Computed values

When TlSnAs₂ (space group R-3m) is calculated with r²SCAN, the magnetization M is 0.00 μB per atom.

We ran r²SCAN on Ag2SiO3 (space group P21/c) and found that its magnetization M is 0.00 μB per atom.

We ran LDA on Ti₈NbSi₂ (space group Pbam) and found that its magnetization M is 0.00 μB per atom.

When YZr₄C₄O (space group I4/m) is calculated with r²SCAN, the magnetization M is 0.00 μB per atom.

When AgTaTeO₆ (space group Imma) is calculated with r²SCAN, the magnetization M is 0.00 μB per atom.

We ran r²SCAN on Fe₂CoRh (space group P4/mmm) and found that its magnetization M is 2.31 μB per atom.

We ran r²SCAN+rVV10 on Sn₃As₃P (space group I2₁3) and found that its magnetization M is 0.00 μB per atom.

When Sr₃Bi₂S₅F₂ (space group Imm2) is calculated with HSE, the magnetization M is 0.00 μB per atom.

We ran r²SCAN on Ba₂VN₃ (space group Cmce) and found that its magnetization M is 0.00 μB per atom.

When SnO (space group P2₁3) is calculated with r²SCAN+rVV10, the magnetization M is 0.00 μB per atom.

We ran HSE06+D3 on Pb₂Bi₂Te₂Se₃ (space group P-3m1) and found that its magnetization M is 0.00 μB per atom.

We ran r²SCAN+rVV10 on Sr₄Be₆AlSi (space group P-6m2) and found that its magnetization M is 0.00 μB per atom.

We ran r²SCAN on TlGa₄Al₃I₁₆ (space group P1) and found that its magnetization M is 0.00 μB per atom.

We ran r²SCAN on ordered BeGeAs₁.₅P₀.₅ (space group C2) and found that its magnetization M is 0.00 μB per atom.

When Cu₂AlO₃ (space group Pmmn) is calculated with r²SCAN+U+rVV10, the magnetization M is 0.00 μB per atom.

We ran r²SCAN+rVV10 on Ge₂AsTe (space group R-3m) and found that its magnetization M is 0.00 μB per atom.

When NiBe₇ (space group Fm-3m) is calculated with r²SCAN, the magnetization M is 0.00 μB per atom.

When Cu3BSe4 (space group I-42m) is calculated with r²SCAN, the magnetization M is 0.00 μB per atom.

We ran r²SCAN+rVV10 on Be2ThB2O7 (space group Pmn21) and found that its magnetization M is 0.00 μB per atom.

When LiCaCuSiS4 (space group Pc) is calculated with r²SCAN, the magnetization M is 0.00 μB per atom.

We ran r²SCAN on Ra2Pd2Au (space group Cmce) and found that its magnetization M is 0.00 μB per atom.

When HgBS (space group P-3m1) is calculated with r²SCAN+rVV10, the magnetization M is 0.00 μB per atom.

When MgGa₂SiP₄ (space group I-42m) is calculated with HSE, the magnetization M is 0.00 μB per atom.

When Sc₃SbTe₂ (space group Immm) is calculated with r²SCAN+rVV10, the magnetization M is 0.00 μB per atom.